With SCAN, we obtain for Al1 Mg1 Ni2 in P6<sub>3</sub>/mmc a V/N of 13 A^3/atom.
With PET-OMat-S (machine-learned potential), we obtain for Sn1 Ta2 in I4/mmm an E<sub>f</sub> of 0.0 eV/atom.